Calculated properties

With PW91, we obtain for a slab cut parallel to the (0001) plane of vanadium disilicide (about 8 Å thick) a work function φ of 4.14 eV.